vdW-DF2 gives MeCHO adsorbed on bare Ru(0001) (coverage 0.99 per nm², intact) (remark: at best metastable, as a reacted form is lower in r2SCAN+rVV10) a shortest adsorbate–surface O–Ru distance of 2.09 Å.
vdW-DF2 gives H₂O adsorbed on the clean RuAl(110) surface (associative (non-dissociative) adsorption at 1.00 nm⁻²) a shortest adsorbate–surface O–Ru distance of 2.48 Å.
rev-vdW-DF2 predicts that SiIOC(CH3)(CHC(CH3)(O)) adsorbed on Ru/Si-terminated CsCl-type RuSi(110) has a shortest O-Ru distance (adsorbate O, surface Ru) of 2.22 Å, a shortest C-Ru distance (adsorbate C, surface Ru) of 2.41 Å, a shortest Si-Ru distance (adsorbate Si, surface Ru) of 2.38 Å, a shortest Si_ads–Si_surf distance of 2.74 Å, a d_max(C-C) within the adsorbate of 1.51 Å and a longest C-O bond length in the adsorbate of 1.32 Å.